Simulation summary

1. Ag$_2$MgGeSe$_4$ (No. 1): DFT (PBEsol) cell volume per atom 25 Å³ per atom
2. SnBa$_2$I$_6$ (No. 166), on the lattice of Sr2SnI6: PBE0 calculated minimum direct energy gap 3.391 eV